Within r²SCAN, WC (P-6m2) (WC-type structure, in hydrostatic tension) (remark: past the first instability in r2SCAN) is found to have a distance between the W-C neighbours that the load stretches most (at 12% mean linear strain) of 2.456 Å, a distance between the W-C neighbours that the load stretches most (at 14% mean linear strain) of 2.499 Å, a distance between the W-C neighbours that the load stretches most (at 16% mean linear strain) of 2.541 Å, a distance between the W-C neighbours that the load stretches most (at 18% mean linear strain) of 2.584 Å and a distance between the W-C neighbours that the load stretches most (at 20% mean linear strain) of 2.626 Å.